Computed values

Task: estimate the revPBE result for monoclinic Eu$_2$O$_6$S [C2/c].
Answer: speed of sound for longitudinal waves 4.64 km s⁻¹, transverse sound speed c$_T$ 2.31 km s⁻¹ and Debye temperature (Θ$_D$) 324 K
Experimentally, it has a Debye temperature of 360 K (powder, calorimetric, common value for Y, La, Eu compounds, ±50 K).

Task: estimate the vdW-DF2 result for body-centered cubic Nb.
Answer: speed of sound for longitudinal waves 4.80 km s⁻¹, transverse sound speed c$_T$ 1.65 km s⁻¹ and Debye temperature (Θ$_D$) 202 K
Experimentally, it has a longitudinal speed of sound of 4.92 km/s (polycrystal, 293 K), a transverse speed of sound of 2092 m/s (293 K) and a Debye temperature of 275 K (bcc, calorimetric, approximate).